amorphous HfO2 with 6.7 OH per nm², reaction OH* + BuSH → SBu* + H2O (BuSH = butanethiol), 1.19 nm² cell, gas at 10 Pa
functional: transition-state theory on HSE06-D3(BJ)//r²SCAN+rVV10
remark: r2SCAN+rVV10 missed its lab check on sticking probabilities; one patch of a glass that a learned potential made
Arrhenius activation energy for reaction from the adsorbed state (250 °C): 0.57 eV
log10 k_fwd (k_fwd in s⁻¹, adsorbed reactant) at 250 °C: 7.2
log10 k_r (reverse reaction, k_r in s⁻¹) at 250 °C: 8.4
log10 of the reactive sticking probability at 250 °C: -0.2

clean TiN (100) facet, reaction Ru(cymene)(chd) → Ru(cymene)* + chd* (Ru(cymene)(chd) = (1,3-cyclohexadiene)(p-cymene)ruthenium) at a full inhibitor layer of bis(dimethylamino)dimethylsilane (bound by SiMe2(NMe2)2 → SiC4H12N* + C2H6N*; 1.1 per nm²), 1.78 nm² supercell, gas pressure 10 Pa
functional: transition-state theory on r²SCAN+rVV10
remark: not checked against measurements; an unconfirmed saddle; other bonds change too; with estimated vibrations
Arrhenius activation energy for reaction from the adsorbed state (250 °C): 2.13 eV
log10 of the first-order pre-exponential factor for reaction of the adsorbed species in s⁻¹ at 250 °C: 12.6
log10 k_fwd (k_fwd in s⁻¹, adsorbed reactant) at 250 °C: -8.0
log10(forward TOF / s⁻¹) at 250 °C, without the back reaction: -15.7